r²SCAN run on Sr2GaNbO6 in No. 87 finished: enthalpy of formation = -3.02 eV/atom
r²SCAN run on Ba2Sr4N3H3 in No. 12 finished: Debye characteristic temperature from elastic data = 270.8 K
GGA-PBEsol run on Fe2Si3 in No. 164, Ru-for-Fe substitution, 1/18 substitution finished: DOS within ~0.4 eV of EF = 0.609 states/eV per atom
GGA-PBEsol run on TaVB3 in Cmcm finished: DOS within ~0.4 eV of EF = 0.322 states/eV per atom
GGA-PBEsol run on CuAl2-type FeGe2, Ta-for-Ge substitution, 1/16 substitution finished: DOS within ~0.4 eV of EF = 0.592 states/eV per atom, spin polarisation near the Fermi level = -27.75 %, total spin magnetic moment of the cell = 7.244 μB, largest on-site spin moment = 1.293 μB
HSE run on Pd6BiO8 in Fm-3m, neutral Bi-on-Pd antisite, 30-atom cell finished: DOS within ~0.4 eV of EF = 0.154 states/eV per atom
DFT-LDA run on Sc5Co2In4 in No. 55, (100) surface plane, 11.2 Å thick finished: work function Φ = 3.82 eV
GGA-PBEsol run on PdCuP2O7 in C2 (remark: not the ground state; doubtful: the average over energy may be far from the value at the Fermi level itself, and can even change the other way) finished: DOS within ~0.4 eV of EF = 0.595 states/eV per atom, spin polarisation near the Fermi level = -5.16 %